Crystal & Space group & Theory & Result & experiment \\
\hline
orthorhombic Mn-Pd-In compound MnPd4In & Cmcm, no. 63 & r2SCAN meta-GGA & D_calc 10.52 g/cm³; energy relative to competing phases 25 meV atom⁻¹; cohesive energy 4.17 eV atom⁻¹; total DOS at the Fermi energy 0.36 per eV per atom & - \\
ZrW2O8 & C2 & r2SCAN+rVV10 & D_calc 6.98 g/cm³; energy relative to competing phases 106 meV atom⁻¹; cohesive energy 6.77 eV atom⁻¹ & ZrW2O8 (P213): density 5.072 g/cm³ \\
rhombohedral Ti12Pt2C6N5 & R-3m, no. 166 & r2SCAN meta-GGA & D_calc 6.96 g/cm³; cohesive energy 6.85 eV atom⁻¹; total DOS at the Fermi energy 0.38 per eV per atom & - \\
trigonal Nb4P2N3 & P-3m1, no. 164 & r2SCAN meta-GGA & D_calc 7.04 g/cm³; energy relative to competing phases 198 meV atom⁻¹; cohesive energy 6.17 eV atom⁻¹; total DOS at the Fermi energy 0.40 per eV per atom & - \\